Simulation summary

compound	system	method	remark	result
free-standing HfO2 slab (parent phase: non-polar orthorhombic Pbcn, orientation: (100), cation layers: 2)	pristine surface, indexed using lattice parameters 4.9, 5.7 and 5.2 Å	one-shot HSE06 on r²SCAN+rVV10 orbitals and geometries	not checked against measurements; the film left that phase as it relaxed, and what it became depends on the search	surface excess energy per unit area relative to the parent crystal, averaged over both sides 1.248 J/m2; E_rel (reference: bulk monoclinic P21/c) 1222.7 meV per cation
vacuum-separated Hf0.5Zr0.5O2 (011) slab containing 8 cation planes and constructed from the non-centrosymmetric orthorhombic structure (space group Pca2_1)	polar axis c, Hf and Zr in alternate planes, with 2 × (F⁻ added on the positive face and O replaced by F on the negative face) per 37 Å² cell, faces named by its polarization as cut	r²SCAN on r²SCAN+rVV10 geometries	not checked against measurements; the film left that phase as it relaxed, and what it became depends on the search	surface excess energy per unit area, averaged over the top and bottom surfaces and referenced to the crystal and free HF and H2O at 0 K 0.645 J/m2; relative energy (references: monoclinic P21/c bulk, free HF and free H2O, 0 K) 243.3 meV per cation; E_vac at the face with positive polarisation charge referenced to E_vac at the face with negative polarisation charge 0.00 eV
unsupported w-AlN(0001) film (P6_3mc, 6 cation layers)	2×2 supercell, 4 NH2⁻ adsorbed on the positive surface and as many H⁺ on the negative surface per 33 Å² cell	r²SCAN+rVV10	not checked against measurements; unsure, as the film's gap is nearly or fully closed in r2SCAN+rVV10; includes the effect of the field from its faces' net charge	surface excess energy per unit area relative to the parent crystal and gaseous NH3 at 0 K, averaged over both sides 0.984 J/m2; energy relative to bulk wurtzite (P63mc) and isolated NH3 at 0 K 170.6 meV per cation; energy of reaction of the pristine film with NH3, per charge pair formed on its faces (negative if exothermic) -3.139 eV
vacuum-separated ZrO2 (011) slab containing 8 cation planes and constructed from the non-centrosymmetric orthorhombic structure (space group Pca2_1)	polar c axis, coverage of 3 HF per 38 Å² on each face	LDA on r²SCAN+rVV10 geometries	not checked against measurements; includes the effect of the field from its faces' net charge	surface excess energy per unit area relative to the parent crystal and gaseous HF at 0 K, averaged over both sides -0.935 J/m2; E_form from bulk monoclinic P21/c and free molecular HF at 0 K -235.8 meV per cation
free-standing (10-11) film of 3 cation layers cut from hexagonal (P-3m1) La2O3	pristine surface, indexed using lattice parameters 3.9, 3.9 and 6.1 Å	LDA on r²SCAN+rVV10 geometries	not checked against measurements; the film left that phase as it relaxed, and what it became depends on the search	surface excess energy per unit area relative to the parent crystal, averaged over both sides 1.238 J/m2; energy relative to the bulk hexagonal (P-3m1) phase 704.5 meV per cation; absolute difference in E_vac between the top and bottom surfaces 0.74 eV